crystal  system  functional  shortest distance from the molecule's H to the surface's W [Å]  elongation of the molecule's most stretched H-H bond on adsorption [%]  net Bader charge of the adsorbed molecule [e]
bare W(110) surface  H2 adsorbed on a full inhibitor layer of 3-hexyne (bound by hexyne → C6H9* + ½ H2; 3.4 per nm²), 1.48 nm² cell  r²SCAN+rVV10  1.84  19  -0.15